* MnRhGeO6 in P42nm: r2SCAN + spin-orbit coupling Mn orbital moment for magnetization along the c axis -0.016 μB, Rh orbital moment for magnetization along the c axis 0.048 μB, m_orb(Mn) for M ∥ a -0.018 μB, m_orb(Rh) for M ∥ a 0.042 μB
* hexagonal ErAgPb in P-62m, no. 189: r²SCAN distance between the nearest silver and lead atoms 2.86 angstrom, distance between the nearest erbium and lead atoms 3.16 angstrom